DFT results

Formula  System  Method  Remark  Result
aqueous dissociation ([Cu(NH3)3(H2O)2]^2+ = [Cu(NH3)3(OH)]^+ + H2O + H^+)  -  ωB97M-V/SMD//B3LYP-D4 with no outer waters and a literature proton hydration energy  this method missed its lab check; the method's mean absolute error on like measurements is 4.1 log units  acid dissociation constant (pKa) at 25 °C 6.8; standard reaction free energy ΔG° at 25 °C 38.9 kJ/mol
aqueous dissociation ([Ce(NO3)(H2O)8]^2+ = [Ce(NO3)(OH)(H2O)6]^+ + H2O + H^+)  ligand, in any protonation state: nitrate  ωB97M-V/SMD//B3LYP-D4 with no outer waters and a literature proton hydration energy  this method missed its lab check; the method's mean absolute error on like measurements is 4.1 log units  acid dissociation constant (pKa) at 25 °C 4.0; standard reaction free energy ΔG° at 25 °C 22.7 kJ/mol
aqueous-phase deprotonation [Ca(NH3)(H2O)7]²⁺ → [Ca(NH3)(OH)(H2O)4]⁺ + H⁺ + 2 H2O  -  PBE0-D3(BJ)/SMD//B3LYP-D4 with no outer waters and a literature proton hydration energy  the same calculation in ωB97M-V/SMD missed its lab check; the method's mean absolute error on like measurements is 4.1 log units  acid dissociation constant (pKa) at 25 °C 14.7
aqueous-phase deprotonation step [Bi(OH)3(H2O)] → [Bi(OH)4]⁻ + H⁺  -  PBE0-D3(BJ)/SMD//B3LYP-D4 with 12 explicit outer waters  the same calculation in ωB97M-V/SMD missed its lab check; the method's mean absolute error on like measurements is 2.2 log units  acid dissociation constant (pKa) at 25 °C 10.7
reaction [VO(OH)(H2O)4]²⁺ ⇌ [VO2(H2O)4]⁺ + H⁺ in aqueous solution  -  ωB97M-V/SMD//B3LYP-D4 with 12 explicit outer waters  this method missed its lab check; the method's mean absolute error on like measurements is 1.6 log units  acid dissociation constant (pKa) at 25 °C -3.2; standard reaction free energy ΔG° at 25 °C -18.0 kJ/mol
acid dissociation equilibrium [Fe(NH3)(H2O)5]³⁺ ⇌ [Fe(NH3)(OH)(H2O)4]²⁺ + H⁺ in water  -  PBE0-D3(BJ)/SMD//B3LYP-D4 with no outer waters and a literature proton hydration energy  the same calculation in ωB97M-V/SMD missed its lab check; the method's mean absolute error on like measurements is 4.1 log units  acid dissociation constant (pKa) at 25 °C -5.0
the aqueous equilibrium [Fe(NO3)(H2O)5]²⁺ ⇌ [Fe(NO3)(OH)(H2O)4]⁺ + H⁺  ligand, in any protonation state: nitrate  PBE0-D3(BJ)/SMD//B3LYP-D4 with 12 explicit outer waters  the same calculation in ωB97M-V/SMD missed its lab check; the method's mean absolute error on like measurements is 2.2 log units  acid dissociation constant (pKa) at 25 °C 0.1
aqueous-phase deprotonation step [NbOF3(H2O)2] → [NbOF3(OH)(H2O)]⁻ + H⁺  -  LC-ωPBE-D3(BJ)/SMD//B3LYP-D4 with no outer waters and a literature proton hydration energy  the same calculation in ωB97M-V/SMD missed its lab check; the method's mean absolute error on like measurements is 4.1 log units  acid dissociation constant (pKa) at 25 °C 1.8
the aqueous equilibrium [Hf(C2O4)(OH)2(H2O)3] ⇌ [Hf(C2O4)(OH)3(H2O)]⁻ + H2O + H⁺  ligand, in any protonation state: oxalate  PBE0-D3(BJ)/SMD//B3LYP-D4 with no outer waters and a literature proton hydration energy  the same calculation in ωB97M-V/SMD missed its lab check; the method's mean absolute error on like measurements is 4.1 log units  acid dissociation constant (pKa) at 25 °C 2.4
aqueous ionization of [Ce(OH)2(H2O)5]⁺ to [Ce(OH)3(H2O)3] and H⁺ accompanied by H2O loss  -  ωB97M-V/SMD//B3LYP-D4 with no outer waters and a literature proton hydration energy  this method missed its lab check; the method's mean absolute error on like measurements is 4.1 log units  acid dissociation constant (pKa) at 25 °C 10.6; standard reaction free energy ΔG° at 25 °C 60.3 kJ/mol
aqueous-phase deprotonation step [TaO(OH)3(H2O)2] → [TaO(OH)4(H2O)]⁻ + H⁺  -  ωB97M-V/SMD//B3LYP-D4 with no outer waters and a literature proton hydration energy  this method missed its lab check; the method's mean absolute error on like measurements is 4.1 log units  acid dissociation constant (pKa) at 25 °C 4.4; standard reaction free energy ΔG° at 25 °C 25.1 kJ/mol
aqueous ionization of [ZnF(H2O)5]⁺ to [ZnF(OH)(H2O)3] and H⁺ accompanied by H2O loss  -  ωB97M-V/SMD//B3LYP-D4 with no outer waters and a literature proton hydration energy  this method missed its lab check; the method's mean absolute error on like measurements is 4.1 log units  acid dissociation constant (pKa) at 25 °C 7.6; standard reaction free energy ΔG° at 25 °C 43.1 kJ/mol